Simulation summary

At the r2SCAN+rVV10 level, a 5-layer stack of WSe2 in AbA CaC AbA CaC AcA stacking (stacking notation starts at the bottom, capitals mark anions) (remark: not checked against measurements) shows an average electrostatic potential at the atoms of layer 5 relative to those of layer 4 (layers numbered from the bottom) of -6.8 mV and a charge transfer (CT) in electrons from lower layer 4 to upper layer 5 of 0.11 ×10¹² cm⁻².